With RPBE ΔSCF on r2SCAN+rVV10 geometries, we obtain for a C atom (bonded to 3 H and Al) of intact adsorbed AlMe2Cl on bare RuAl(110) (coverage 1.00 per nm²) (remark: not checked against measurements; at best metastable, as a reacted form is lower) a core-level C 1s binding-energy shift (relative to C bonded to 3 H and Al in gaseous AlMe2Cl, after adding the adsorbate-free surface's work function) of -2.17 eV.

Calculations on a C atom (bonded to 3 H and Al; one of 2 alike) of intact adsorbed AlMe2Cl on dimerized Si(100) (2×1) fully covered by NH<sub>2</sub>/H pairs, one per dimer, with the NH<sub>2</sub> groups in line along one side of the row (adsorbate coverage of 0.85 per nm²) with r2SCAN ΔSCF on r2SCAN+rVV10 geometries (remark: not checked against measurements) yield a core-level C 1s binding-energy shift (relative to C bonded to 3 H and Al in gaseous AlMe2Cl) of -2.31 eV, an initial-state part of the C 1s shift (relative to C bonded to 3 H and Al in gaseous AlMe2Cl) of -1.21 eV and a final-state (screening) part of the C 1s shift (relative to C bonded to 3 H and Al in gaseous AlMe2Cl) of -1.10 eV.

With r2SCAN ΔSCF on r2SCAN+rVV10 geometries, we obtain for a C atom (in C5H5Mg; bonded to H, 2 C and Mg; one of 2 alike) of the adsorbed product of the step N-H* + MgCp2 → N-Mg(C5H5)* + CpH on β-Si3N4(0001) with 6.0 NH2 and 6.0 NH per nm² (coverage 0.67 per nm²) (remark: not checked against measurements; the product may have lower forms) a core-level C 1s binding-energy shift (relative to C bonded to H, 2 C and Mg in gaseous MgCp2) of -2.23 eV, an initial-state part of the C 1s shift (relative to C bonded to H, 2 C and Mg in gaseous MgCp2) of -1.22 eV and a final-state (screening) part of the C 1s shift (relative to C bonded to H, 2 C and Mg in gaseous MgCp2) of -1.01 eV.

With r2SCAN ΔSCF on r2SCAN+rVV10 geometries, we obtain for a C atom (in C5H13O2Si; bonded to 3 H and C) of reacted Si(nPr)(OMe)3 (split into C5H13O2Si (on Mo) and CH3O (on Mo)) on bare Mo(110) slab (adsorbate coverage of 0.65 per nm²) (remark: not checked against measurements; other products may be lower) a core-level C 1s binding-energy shift (relative to C bonded to 3 H and C in gaseous Si(nPr)(OMe)3, after adding the adsorbate-free surface's work function) of -0.90 eV, an initial-state part of the C 1s shift (relative to C bonded to 3 H and C in gaseous Si(nPr)(OMe)3, after adding the adsorbate-free surface's work function) of 1.04 eV and a final-state (screening) part of the C 1s shift (relative to C bonded to 3 H and C in gaseous Si(nPr)(OMe)3, after adding the adsorbate-free surface's work function) of -1.94 eV.